Calculated properties

| compound | symmetry | case | method | energy relative to the unstrained cell [meV/atom] | mean in-plane stress, positive in tension [GPa] |
|---|---|---|---|---|---|
| 2H-WSe₂ | P6₃/mmc, no. 194 | biaxially strained by +3.6% in the (0001) plane | DFT-LDA | 35.38 | 7.838 |